Computed values

formula & space group & system & functional & remark & ¹⁷⁷Hf isotropic hyperfine parameter a$_{iso}$ [MHz] & ¹⁷⁷Hf dipolar HFC A$_{dip}$ (A∥ = A$_{iso}$ + 2A_dip) [MHz] \\
\hline
monoclinic hafnium(IV) oxide & P2$_{1}$/c & titanium-nitrogen pair (Ti$_{Hf}$–N$_{O}$), charge +2, spin 1/2, on the O site with 3 Hf at a mean 2.08 Å, about C1 symmetry, nucleus: Hf with 7 O at 2.06 to 2.26 Å, 3.1 Å from the atom with the most spin & DD-PBE0 on HSE06 geometries & hardly checked against measurements for such a metal; the isotropic part lacks core polarization & 19.2 & 1.75 \\